## gas-phase dissociative electron attachment e⁻ + PdH(acac) → Pd(acac)⁻ + H, acac: acetylacetonato
r²SCAN-D4//ωB97X-D3(BJ) results
remark: not checked against measurements
thermochemical threshold energy at 0 K: 1.78 eV

## gas-phase dissociative electron attachment e⁻ + Nb(NEt2) → Nb⁻ + NEt2
B2GP-PLYP-D3(BJ)//ωB97X-D3(BJ) results
remark: not checked against measurements; an atom's spin-orbit lowering may be too small
thermochemical threshold energy at 0 K: 2.88 eV

## gas-phase electron-impact dissociative ionization GaH2I + e⁻ → H⁺ + GaHI + 2e⁻
ωB97M-V//ωB97X-D3(BJ) results
remark: not checked against measurements
thermochemical threshold energy at 0 K: 16.69 eV

## dissociative ionization of gaseous GaH2(OH) to GaH2⁺ + OH + 2e⁻ by electron impact
ωB97M-V//ωB97X-D3(BJ) results
remark: not checked against measurements
thermochemical threshold energy at 0 K: 11.52 eV

## gas-phase ion-pair formation e⁻ + SbH2(OMe) → SbH2⁻ + OCH3⁺ (rearranged) + e⁻
B2GP-PLYP-D3(BJ)//ωB97X-D3(BJ) results
remark: not checked against measurements
thermochemical threshold energy at 0 K: 8.67 eV

## the gas-phase dissociative electron attachment e⁻ + BF3(OMe2) → BF2(OMe2) + F⁻
CCSD(T)//ωB97X-D3(BJ) results
remark: not checked against measurements
thermochemical threshold energy at 0 K: 4.11 eV

## gas-phase dissociative electron attachment e⁻ + ZnMe(O2CH) → ZnMe⁻ + O2CH
CCSD(T)//ωB97X-D3(BJ) results
remark: not checked against measurements
thermochemical threshold energy at 0 K: 4.07 eV

## electron-induced heterolytic cleavage RhHF2 → RhF2⁺ + H⁻ in the gas phase
B2GP-PLYP-D3(BJ)//ωB97X-D3(BJ) results
remark: not checked against measurements
thermochemical threshold energy at 0 K: 12.23 eV

## gas-phase dissociative electron attachment e⁻ + Hacac → CH3C(O)CHC(CH2)OH + H⁻, parent molecule: acetylacetone (enol)
r²SCAN-D4//ωB97X-D3(BJ) results
remark: not checked against measurements
thermochemical threshold energy at 0 K: 3.00 eV

## gas-phase ion-pair formation e⁻ + WF5(NEt2) → WF5⁻ + NEt2⁺ (rearranged) + e⁻
B2GP-PLYP-D3(BJ)//ωB97X-D3(BJ) results
remark: not checked against measurements
thermochemical threshold energy at 0 K: 6.19 eV

## gas-phase ion-pair formation e⁻ + SiHMe → SiH⁺ + CH3⁻ + e⁻
r²SCAN-D4//ωB97X-D3(BJ) results
remark: not checked against measurements
thermochemical threshold energy at 0 K: 11.24 eV

## Cl-atom loss on electron ionization of gaseous SiCl2(AsH3) (products: SiCl(AsH3)⁺ + Cl + 2 e⁻)
B2GP-PLYP-D3(BJ)//ωB97X-D3(BJ) results
remark: not checked against measurements
thermochemical threshold energy at 0 K: 10.69 eV

## gas-phase dissociative electron attachment e⁻ + GeMe3F → GeMe3 + F⁻
CCSD(T)//ωB97X-D3(BJ) results
remark: not checked against measurements
thermochemical threshold energy at 0 K: 2.49 eV

## the gas-phase dissociative ionization e⁻ + ReO(OH) → Re(OH) + O⁺ + 2 e⁻
r²SCAN-D4//ωB97X-D3(BJ) results
remark: not checked against measurements
thermochemical threshold energy at 0 K: 20.83 eV

## gas-phase ion-pair formation e⁻ + AcOtBu → OtBu⁻ + CH3CO⁺ + e⁻, parent molecule: tert-butyl acetate
B2GP-PLYP-D3(BJ)//ωB97X-D3(BJ) results
remark: not checked against measurements
thermochemical threshold energy at 0 K: 9.26 eV

## the gas-phase dissociative electron attachment e⁻ + MoCl2(OH) → MoCl2⁻ + OH
PBE0-D3(BJ)//ωB97X-D3(BJ) results
remark: not checked against measurements
thermochemical threshold energy at 0 K: 1.80 eV

## electron-induced dipolar dissociation of gaseous TeO2(OH) into TeO2⁺ and OH⁻
ωB97M-V//ωB97X-D3(BJ) results
remark: not checked against measurements
thermochemical threshold energy at 0 K: 10.67 eV

## H-atom loss on electron ionization of gaseous SiHFClBr (products: SiFClBr⁺ + H + 2 e⁻)
r²SCAN-D4//ωB97X-D3(BJ) results
remark: not checked against measurements
thermochemical threshold energy at 0 K: 11.88 eV

## gas-phase dissociative ionization e⁻ + WCl5(NCMe) → WCl4(NCMe) + Cl⁺ + 2 e⁻, NCMe: acetonitrile
ωB97M-V//ωB97X-D3(BJ) results
remark: not checked against measurements
thermochemical threshold energy at 0 K: 15.44 eV

## gas-phase dissociative electron attachment e⁻ + SiMe2 → SiMe + CH3⁻
CCSD(T)//ωB97X-D3(BJ) results
remark: not checked against measurements
thermochemical threshold energy at 0 K: 3.08 eV

## gas-phase dissociative ionization e⁻ + Mo(NtBu)(NMe2)2 → Mo(NtBu)(NMe2) + NMe2⁺ + 2 e⁻
ωB97M-V//ωB97X-D3(BJ) results
remark: not checked against measurements; a ground state's spin is unsure; the ion is taken intact, though it has a lower isomer
thermochemical threshold energy at 0 K: 11.94 eV

## electron-induced heterolytic cleavage RuF2(CO) → RuF(CO)⁺ + F⁻ in the gas phase
r²SCAN-D4//ωB97X-D3(BJ) results
remark: not checked against measurements; a ground state's spin is unsure
thermochemical threshold energy at 0 K: 9.97 eV

## gas-phase dissociative ionization e⁻ + GeF4(NHMe2) → GeF3(NHMe2) + F⁺ + 2 e⁻
ωB97M-V//ωB97X-D3(BJ) results
remark: not checked against measurements
thermochemical threshold energy at 0 K: 22.71 eV

## the gas-phase dissociative ionization e⁻ + GeMe2Cl2 → GeMeCl2 + CH3⁺ + 2 e⁻
CCSD(T)//ωB97X-D3(BJ) results
remark: not checked against measurements
thermochemical threshold energy at 0 K: 13.25 eV

## gas-phase dissociative electron attachment e⁻ + Ge(OH)(acac) → Ge(acac)⁻ + OH, acac: acetylacetonato
PBE0-D3(BJ)//ωB97X-D3(BJ) results
remark: not checked against measurements; a ground state's spin is unsure
thermochemical threshold energy at 0 K: 3.55 eV

## F-atom loss on electron ionization of gaseous SiFI2 (products: SiI2⁺ + F + 2 e⁻)
B2GP-PLYP-D3(BJ)//ωB97X-D3(BJ) results
remark: not checked against measurements
thermochemical threshold energy at 0 K: 13.28 eV

## electron-induced heterolytic cleavage COBr2 → CBr2⁺ + O⁻ in the gas phase
PBE0-D3(BJ)//ωB97X-D3(BJ) results
remark: not checked against measurements
thermochemical threshold energy at 0 K: 14.59 eV

## electron-attachment-induced cleavage of vapor-phase IrOI into neutral IrI and the atomic oxygen anion
ωB97M-V//ωB97X-D3(BJ) results
remark: not checked against measurements; unsure, as CCSD(T) disagrees; a ground state's spin is unsure; spin-contaminated
thermochemical threshold energy at 0 K: 3.13 eV

## gas-phase electron-impact dissociative ionization SiBr3I + e⁻ → Br⁺ + SiBr2I + 2e⁻
PBE0-D3(BJ)//ωB97X-D3(BJ) results
remark: not checked against measurements
thermochemical threshold energy at 0 K: 15.37 eV

## the gas-phase dissociative electron attachment e⁻ + GeCl3(OSiMe3) → GeCl2(OSiMe3)⁻ + Cl
B2GP-PLYP-D3(BJ)//ωB97X-D3(BJ) results
remark: not checked against measurements
thermochemical threshold energy at 0 K: 0.32 eV

## gas-phase dissociative ionization e⁻ + RuCpMe(CO)2 → RuMe(CO)2⁺ + Cp + 2 e⁻
ωB97M-V//ωB97X-D3(BJ) results
remark: not checked against measurements
thermochemical threshold energy at 0 K: 11.32 eV

## the gas-phase dissociative ionization e⁻ + RhCl(CO)2 → Rh(CO)2 + Cl⁺ + 2 e⁻
ωB97M-V//ωB97X-D3(BJ) results
remark: not checked against measurements
thermochemical threshold energy at 0 K: 16.66 eV